Simulation summary

crystal, symmetry, system, functional, calculated band-gap energy [eV]
Al3Mo2PtW2, "Cmm2, No. 35", on the lattice of W2Mo2Ir3Pt, LDA, 0.00
ScAlN2, P-4m2, at 6 GPa, TPSS, 2.08
InIrMgZr, "F-43m, No. 216", -1.5% biaxial strain in the (001) plane, r2SCAN, 0.84
BeZnPbSiAs4, I-4, -, HSE06, 0.40